Simulation summary

compound & space group & system & functional & remark & result \\
\hline
NiO$_4$Pt & Cmmm & at 300 K & r2SCAN+U & - & phonon thermal conductivity (κ$_{ph}$) 37 W/m-K; isotopically pure lattice thermal conductivity 37 W/m-K; lattice thermal conductivity of a polycrystal with 100 nm grains 21 W/m-K; lattice thermal diffusivity α$_L$ 13 mm²/s; volumetric heat capacity at constant volume 2.91 MJ/(m³ K); anharmonic phonon linewidth as a percentage of phonon frequency (weighted by heat capacity) 0.71 \\
GaLa$_2$N$_3$ & C2/c & at 600 K & DFT-r2SCAN & - & lattice thermal conductivity along the a axis 1.6 W/m-K; lattice thermal conductivity κ$_l$ in the b direction 1.6 W/m-K; κ$_{ph}$ ∥ c 1.7 W/m-K \\
HTB-F$_3$Fe & - & at 300 K & r2SCAN+U & - & lattice thermal conductivity along the a axis 3.4 W/m-K; lattice thermal conductivity κ$_l$ in the b direction 2.8 W/m-K; κ$_{ph}$ ∥ c 4.3 W/m-K \\
Fe$_2$O$_5$Ti & C2/c & at 600 K & r2SCAN+U & - & lattice thermal conductivity along the a axis 2.9 W/m-K; lattice thermal conductivity κ$_l$ in the b direction 3.0 W/m-K; κ$_{ph}$ ∥ c 3.1 W/m-K \\
F$_6$PdZr & P$\bar{3}$1c & at 300 K & DFT-r2SCAN & - & lattice thermal conductivity along the a axis 2.1 W/m-K; lattice thermal conductivity κ$_l$ in the b direction 2.1 W/m-K; κ$_{ph}$ ∥ c 3.6 W/m-K \\
Ca$_4$CeN$_4$ & C2/m & at 600 K & DFT-r2SCAN & - & lattice thermal conductivity along the a axis 2.0 W/m-K; lattice thermal conductivity κ$_l$ in the b direction 3.1 W/m-K; κ$_{ph}$ ∥ c 2.0 W/m-K \\
Mn$_2$Se$_4$V & C2/m & at 300 K & DFT-r2SCAN & metallic, and in good metals electrons carry most of the heat; the lattice part leaves out scattering by electrons, so may be too high & phonon thermal conductivity (κ$_{ph}$) 2.4 W/m-K; isotopically pure lattice thermal conductivity 2.4 W/m-K; lattice thermal conductivity of a polycrystal with 100 nm grains 1.9 W/m-K; lattice thermal diffusivity α$_L$ 1.2 mm²/s; volumetric heat capacity at constant volume 1.94 MJ/(m³ K); anharmonic phonon linewidth as a percentage of phonon frequency (weighted by heat capacity) 2.6 \\
Ba3Sc2MoO9 & P-3m1 & at 300 K & DFT-r2SCAN & - & lattice thermal conductivity along the a axis 4.8 W/m-K; lattice thermal conductivity κ$_l$ in the b direction 4.8 W/m-K; κ$_{ph}$ ∥ c 4.9 W/m-K \\
double perovskite Ca$_2$FeO$_6$Ta & - & at 600 K & r2SCAN+U & - & lattice thermal conductivity along the a axis 2.9 W/m-K; lattice thermal conductivity κ$_l$ in the b direction 2.7 W/m-K; κ$_{ph}$ ∥ c 2.9 W/m-K \\
Ca$_2$MnN$_3$ & P$\bar{1}$ & at 300 K & DFT-r2SCAN & - & phonon thermal conductivity (κ$_{ph}$) 4.3 W/m-K; isotopically pure lattice thermal conductivity 4.3 W/m-K; lattice thermal conductivity of a polycrystal with 100 nm grains 3.4 W/m-K; lattice thermal diffusivity α$_L$ 1.8 mm²/s; volumetric heat capacity at constant volume 2.38 MJ/(m³ K); anharmonic phonon linewidth as a percentage of phonon frequency (weighted by heat capacity) 2.1 \\
RhS$_3$Sb & Pnma & at 300 K & DFT-r2SCAN & - & lattice thermal conductivity along the a axis 2.3 W/m-K; lattice thermal conductivity κ$_l$ in the b direction 11 W/m-K; κ$_{ph}$ ∥ c 2.0 W/m-K \\
Mo$_2$O$_{16}$P$_4$Sr & P2$_1$/c & at 600 K & r2SCAN+U & - & lattice thermal conductivity along the a axis 1.1 W/m-K; lattice thermal conductivity κ$_l$ in the b direction 1.1 W/m-K; κ$_{ph}$ ∥ c 1.2 W/m-K \\
C$_3$Sc$_4$ & I$\bar{4}$3d & at 300 K & DFT-r2SCAN & - & phonon thermal conductivity (κ$_{ph}$) 11 W/m-K; isotopically pure lattice thermal conductivity 11 W/m-K; lattice thermal conductivity of a polycrystal with 100 nm grains 8.3 W/m-K; lattice thermal diffusivity α$_L$ 4.3 mm²/s; volumetric heat capacity at constant volume 2.45 MJ/(m³ K); anharmonic phonon linewidth as a percentage of phonon frequency (weighted by heat capacity) 1.0 \\
BaO$_6$PV & P2$_1$/c & at 300 K & DFT-r2SCAN & - & lattice thermal conductivity along the a axis 1.3 W/m-K; lattice thermal conductivity κ$_l$ in the b direction 1.8 W/m-K; κ$_{ph}$ ∥ c 2.0 W/m-K \\
As$_4$CdMgSn$_2$ & I$\bar{4}$ & at 600 K & r2SCAN+rVV10 & - & phonon thermal conductivity (κ$_{ph}$) 3.3 W/m-K; isotopically pure lattice thermal conductivity 3.3 W/m-K; lattice thermal conductivity of a polycrystal with 100 nm grains 1.8 W/m-K; lattice thermal diffusivity α$_L$ 2.2 mm²/s; volumetric heat capacity at constant volume 1.48 MJ/(m³ K); anharmonic phonon linewidth as a percentage of phonon frequency (weighted by heat capacity) 2.5 \\
B$_6$GaO$_{18}$Sr$_6$Y & R$\bar{3}$ & at 300 K & DFT-r2SCAN & - & phonon thermal conductivity (κ$_{ph}$) 2.2 W/m-K; isotopically pure lattice thermal conductivity 2.2 W/m-K; lattice thermal conductivity of a polycrystal with 100 nm grains 1.8 W/m-K; lattice thermal diffusivity α$_L$ 0.95 mm²/s; volumetric heat capacity at constant volume 2.30 MJ/(m³ K); anharmonic phonon linewidth as a percentage of phonon frequency (weighted by heat capacity) 2.5 \\
MnPSe3 & R-3 & at 600 K & r2SCAN+rVV10 & - & lattice thermal conductivity along the a axis 2.0 W/m-K; lattice thermal conductivity κ$_l$ in the b direction 2.0 W/m-K; κ$_{ph}$ ∥ c 0.49 W/m-K \\
Na3AlP2 & Ibam & at 300 K & DFT-r2SCAN & - & phonon thermal conductivity (κ$_{ph}$) 1.5 W/m-K; isotopically pure lattice thermal conductivity 1.5 W/m-K; lattice thermal conductivity of a polycrystal with 100 nm grains 1.3 W/m-K; lattice thermal diffusivity α$_L$ 0.91 mm²/s; volumetric heat capacity at constant volume 1.70 MJ/(m³ K); anharmonic phonon linewidth as a percentage of phonon frequency (weighted by heat capacity) 4.9 \\
Ca$_4$P$_2$Te & Fd$\bar{3}$m & at 600 K & r2SCAN+rVV10 & - & phonon thermal conductivity (κ$_{ph}$) 1.8 W/m-K; isotopically pure lattice thermal conductivity 1.8 W/m-K; lattice thermal conductivity of a polycrystal with 100 nm grains 1.5 W/m-K; lattice thermal diffusivity α$_L$ 1.5 mm²/s; volumetric heat capacity at constant volume 1.23 MJ/(m³ K); anharmonic phonon linewidth as a percentage of phonon frequency (weighted by heat capacity) 3.5 \\
BBaBiO$_4$ & C2/m & at 300 K & DFT-r2SCAN & - & phonon thermal conductivity (κ$_{ph}$) 1.8 W/m-K; isotopically pure lattice thermal conductivity 1.9 W/m-K; lattice thermal conductivity of a polycrystal with 100 nm grains 1.6 W/m-K; lattice thermal diffusivity α$_L$ 0.95 mm²/s; volumetric heat capacity at constant volume 1.94 MJ/(m³ K); anharmonic phonon linewidth as a percentage of phonon frequency (weighted by heat capacity) 4.2 \\
LaFeN2 & P3121 & at 300 K & DFT-r2SCAN & - & lattice thermal conductivity along the a axis 7.4 W/m-K; lattice thermal conductivity κ$_l$ in the b direction 7.4 W/m-K; κ$_{ph}$ ∥ c 9.0 W/m-K \\
Ca$_3$LiO$_6$Ru & R$\bar{3}$c & at 300 K & DFT-r2SCAN & - & phonon thermal conductivity (κ$_{ph}$) 3.3 W/m-K; isotopically pure lattice thermal conductivity 3.3 W/m-K; lattice thermal conductivity of a polycrystal with 100 nm grains 2.7 W/m-K; lattice thermal diffusivity α$_L$ 1.2 mm²/s; volumetric heat capacity at constant volume 2.79 MJ/(m³ K); anharmonic phonon linewidth as a percentage of phonon frequency (weighted by heat capacity) 4.3 \\
DyO$_2$Rb & R$\bar{3}$m & at 600 K & DFT-r2SCAN & - & phonon thermal conductivity (κ$_{ph}$) 3.5 W/m-K; isotopically pure lattice thermal conductivity 3.6 W/m-K; lattice thermal conductivity of a polycrystal with 100 nm grains 3.0 W/m-K; lattice thermal diffusivity α$_L$ 1.5 mm²/s; volumetric heat capacity at constant volume 2.35 MJ/(m³ K); anharmonic phonon linewidth as a percentage of phonon frequency (weighted by heat capacity) 4.4 \\
Ca$_3$N$_3$V & Cmcm & at 600 K & DFT-r2SCAN & - & phonon thermal conductivity (κ$_{ph}$) 4.1 W/m-K; isotopically pure lattice thermal conductivity 4.1 W/m-K; lattice thermal conductivity of a polycrystal with 100 nm grains 3.0 W/m-K; lattice thermal diffusivity α$_L$ 1.6 mm²/s; volumetric heat capacity at constant volume 2.46 MJ/(m³ K); anharmonic phonon linewidth as a percentage of phonon frequency (weighted by heat capacity) 3.5 \\